Calculated properties

Formula  System  Method  Remark  Shortest P-Hf bond length between adsorbate and surface [Å]  Maximum adsorption-induced P–H bond length change [Å]
adsorbed PH₃ on fluorinated monoclinic-phase HfO₂(001) with a bridging F density of 7.6 nm⁻²  not dissociated, surface concentration 0.95E14 cm-2  r2SCAN+rVV10  one of several forms of this termination; the surface is metastable, as it has a lower form  2.83  -0.012